Calculated properties

formula, space group, system, theory, remark, formation energy [eV/atom], measured
Pt2Se3, Cmcm, -, r2SCAN+rVV10, -, -0.24, -
PbAg2AlSe4, I222, -, LDA, doubtful: it includes the strain energy of another functional's geometry, -0.38, -
VCu7Ge2, I4/mmm, -, MACE-MPA-0 (machine-learned potential), -, 0.19, -
Au8Mg3, C2/m, -, r2SCAN+SOC, doubtful: it includes the strain energy of another functional's geometry, -0.43, -
Li3Nb2S11, C2/c, -, PBEsol, -, -0.77, -
YO3, Cmcm, -, SCAN, doubtful: it includes the strain energy of another functional's geometry, -2.37, -
Hf4TiMo, Amm2, -, r2SCAN, -, 0.03, -
KAg2PS4, I-42m, -, r2SCAN+D3(BJ), -, -0.65, -
MnCo2Ga3, P4/mmm, -, PBEsol, -, -0.27, -
Cd2MnReO6, Fm-3m, -, PBEsol, doubtful, -1.21, -
Ta4CrFe3, I4/mmm, "I4/mmm-ordered, unlike-pair fraction 50%", PBEsol, -, -0.16, -
LaAgIn2Al, I-4m2, -, PBEsol, -, -0.36, -
titanium monocarbide (TiC), Cmmm, -, SCAN+rVV10, -, -0.23, TiC (Fm-3m): formation enthalpy -184.5 kJ/mol (298 K)
VTa2Se4, C2/m, -, PET-OMat-S (machine-learned potential), -, -0.73, -
C4H6N2Se3, P21/c, -, PET-MAD-S 1.6+D3(BJ) (machine-learned potential), -, 0.11, -
MgCdCl2, R-3m, -, optB86b-vdW, -, -1.41, -
HfZr7C4N, R3m, -, MACE-MPA-0 (machine-learned potential), -, -0.88, -
ZrNb2Mn3, I4/mmm, -, PBEsol, -, -0.13, -
Au3Cu4In2, C2/m, -, AM05, doubtful: it includes the strain energy of another functional's geometry, -0.07, -
V3GaN, Cmcm, -, PBEsol, -, -0.80, -
Ba3SrZn3Br14, P31m, -, PBEsol+D3, doubtful: it includes the strain energy of another functional's geometry, -2.08, -
TaW6Al, R-3m, -, HSE06, -, 0.02, -
HgCu8, I4/mmm, -, LDA, doubtful: it includes the strain energy of another functional's geometry, 0.05, -
Hg3RbNa2BiAs, P3m1, -, WC, doubtful: it includes the strain energy of another functional's geometry, -0.18, -